DFT results

monoclinic Cs2TiF2Br4 (C2/m) was studied in HSE06, where its computed smallest direct gap equals 2.912 eV. tetragonal Sc2TiZnN (P4/mmm) (uniaxial [001] strain of -4.5%, laterally clamped) was studied in r²SCAN, where its mean distance to the nearest neighbour equals 2.254 Å, its shortest distance from Ti to its first shell of neighbours equals 1.977 Å and its longest distance from Ti to its first shell of neighbours equals 1.977 Å. Within HSE06+D3(BJ), monoclinic CH3I (P21/c) is found to have a mean electron effective mass of 1.74 m_e. Within HSEsol, In2MnZnF6 (Fm-3m) (-3% uniaxial strain along [110]) is found to have a computed band gap of 3.55 eV. NiAs-type niobium monosulfide (P63/mmc) (uniaxial strain ε = -0.75% along [11-20]) was studied in optB88-vdW, where its density of states within about 0.2 eV of the Fermi level equals 0.706 states/eV per atom, its mean Fermi velocity equals 4.975 10⁵ m/s, its energy relative to the unstrained cell equals 0.435 meV/atom and its uniaxial stress, positive in tension equals -1.275 GPa. trigonal In3Ga5Se5S3 (P3m1) was studied in PET-OMat-S+D3(BJ) (machine-learned potential), where its volume equals 25.1 Å³/atom. trigonal LaAuZnBi2 (P3m1) was studied in r²SCAN, where its density equals 9.108 g/cm³, its mean distance to the nearest neighbour equals 2.847 Å, its lattice constant a equals 4.756 Å, its lattice constant c equals 7.624 Å and its mean distance from the Bi site to its first shell of neighbours equals 3.023 Å. Within mBEEF, monoclinic Rb4IrO4 (C2/m) (remark: doubtful) is found to have a mean electron effective mass of 4.17 m_e.